compound, system, theory, remark, relative enthalpy ΔH at 298 K (isolated reactants taken as zero) [kJ mol⁻¹]
the reactant complex of the gas-phase protolysis SiH2I2 + (CH3)2NNH2 → SiHI2NHN(CH3)2 + H2, singlet, PW6B95-D3(BJ)//ωB97X-D3(BJ), not checked against measurements, -29.0
reactant complex (RC) of the protolysis Ga(C2H5)2Cl(g) + HCl(g) → Ga(C2H5)Cl2(g) + C2H6(g), singlet state, PBE0-D3(BJ)//ωB97X-D3(BJ), not checked against measurements, -27.7
initial complex formed between NiCl2 and CH3CH2I in the gas phase before the oxidative-addition step that yields Ni(C2H5)Cl2I, total spin 1, PBE0-D3(BJ)//ωB97X-D3(BJ), not checked against measurements, -73.0
pre-reactive complex in the gas-phase insertion reaction of Al(CH3)2Cl with GeH2 to give Al(GeH2CH3)(CH3)Cl, singlet state, ωB97M-V//ωB97X-D3(BJ), not checked against measurements, -104.0